DFT results

With LDA, we obtain for rhombohedral ordered Hf₀.₇₅Ti₀.₂₅Se₂ (space group R3̄m) (constrained to the Hf₃TiS₈ lattice) a computed E_g of 0.00 eV.
Calculations on rhombohedral Na₂PdBr₆ (space group R3̄) with PET-MAD-S 1.6+D3(BJ) (machine-learned potential) yield a wavenumber of the lowest-lying optical phonon at the Brillouin zone centre (negative if imaginary) of 41.41 cm^-1.